Simulation summary

AlOs (space group Pm-3m, No. 221), Rh_Os / r2SCAN / Bader charge on Rh -1.75 e / Rh magnetic moment 0 Bohr magnetons / relaxation volume -0.4 Å³ / minimum Rh-Al distance 2.60 angstrom / minimum Rh-Os distance 3.00 angstrom